Task: estimate the r2SCAN-D4//PBE0-D3(BJ) result for the gas-phase reaction Al(CH3CH(CH3)O)(C2H5)2 → Al(CH3CH(CH3)O)(C2H5) + C2H5 (remark: not checked against measurements).
Answer: enthalpy change for the reaction at 298 K 287.8 kJ mol⁻¹

Q: What does PBE0-D3(BJ)//ωB97X-D3(BJ) give for the reaction SiH3N(CH3)2(g) + SiH4(g) → Si2H6(g) + HN(CH3)2(g) (remark: not checked against measurements)?
A: The molar reaction enthalpy Δ_rH at T = 298 K is 35.8 kJ mol⁻¹.

Q: What does PW6B95-D3(BJ)//ωB97X-D3(BJ) give for the gas-phase reaction Si(OCH3)3(CH2CH2CH3) + Si(O)(OSiH3)3 → Si(OCH3)3(CH2CHCH3) + Si(OH)(OSiH3)3 (second reactant: a molecular model of a non-bridging oxygen, which is an Si-O radical; surface modeled: silica) (remark: not checked against measurements)?
A: The molar reaction enthalpy Δ_rH at T = 298 K is -106.6 kJ mol⁻¹.

Task: estimate the CCSD(T)//PBE0-D3(BJ) result for the gas-phase reaction CH3CH(CH3)CH(CH3)CH3 → CH3CH(CH3)CHCH3 + CH3 (remark: not checked against measurements).
Answer: enthalpy change for the reaction at 298 K 361.8 kJ mol⁻¹

Task: estimate the ωB97M-V//PBE0-D3(BJ) result for the gas-phase reaction IrI3 → IrI2 + I (remark: not checked against measurements; a ground state's spin is unsure; spin-orbit coupling is treated only roughly).
Answer: enthalpy change for the reaction at 298 K 133.3 kJ mol⁻¹

Task: estimate the ωB97M-V//ωB97X-D3(BJ) result for the gas-phase protolysis Ru(dmpd)2 + HCOOH → Ru(HCOO)(dmpd) + Hdmpd (Hdmpd: 2,4-dimethyl-1,3-pentadiene, dmpd: 2,4-dimethylpentadienyl) (remark: this method missed its lab check on transition metals' reaction enthalpies).
Answer: molar reaction enthalpy Δ_rH at T = 298 K 76.9 kJ mol⁻¹, Gibbs free energy change for the reaction at 100 °C and 1 bar 51.3 kJ mol⁻¹, Gibbs free energy change for the reaction at 200 °C and 1 bar 45.1 kJ mol⁻¹, Gibbs free energy change for the reaction at 300 °C and 1 bar 39.0 kJ mol⁻¹ and Gibbs free energy change for the reaction at 400 °C and 1 bar 33.1 kJ mol⁻¹

Task: estimate the r2SCAN-D4//PBE0-D3(BJ) result for the gas-phase reaction V(OtBu)4 + H2O → V(OH)(OtBu)3 + tBuOH (remark: not checked against measurements).
Answer: ΔH(298 K) of reaction 20.7 kJ mol⁻¹

Task: estimate the ωB97M-V//PBE0-D3(BJ) in PySCF result for the gas-phase reaction BiCl3 + H2O → BiCl2(OH) + HCl (remark: not checked against measurements).
Answer: ΔH(298 K) of reaction 55.0 kJ mol⁻¹